First-principles data

Q: What does r2SCAN on HSE06 geometries give for Y on Al's site next to interstitial O in alpha-Al2O3 in R-3c (charge +1, spin 1/2, about C1 symmetry)?
A: The net spin on all the Al atoms is 0.00 electrons, the net spin on all the O atoms is 1.00 electrons and the net spin on all the Y atoms is -0.01 electrons.

Q: What does PBEsol on HSE06 geometries give for a W–Al defect pair (W$_\text{Hf}$–Al$_\text{Hf}$) in monoclinic HfO$_2$ (charge state 0, total spin 1/2, approximate point group C1)?
A: The net spin on all the Al atoms is 0.00 electrons, the net spin on all the Hf atoms is 0.07 electrons, the net spin on all the O atoms is 0.26 electrons and the net spin on all the W atoms is 0.67 electrons.

Q: What does r2SCAN on HSE06 geometries give for a Mg–Hf defect pair (Mg$_\text{Al}$–Hf$_\text{Al}$) in AlN (spin-1/2 center with charge +1, near-Cs symmetry)?
A: The net spin on all the Al atoms is -0.01 electrons, the net spin on all the Hf atoms is 0.00 electrons, the net spin on all the Mg atoms is 0.02 electrons and the net spin on all the N atoms is 0.98 electrons.

Task: estimate the HSE06 hybrid DFT result for a N–Al defect pair (N$_\text{O}$–Al$_\text{Si}$) in zircon-type HfSiO$_4$ (charge state +1, total spin 1/2, approximate point group C1) (remark: this charge is never the stable one).
Answer: net spin on all the Al atoms 0.00 electrons, net spin on all the Hf atoms 0.00 electrons, net spin on all the N atoms 0.83 electrons, net spin on all the O atoms 0.16 electrons and net spin on all the Si atoms 0.01 electrons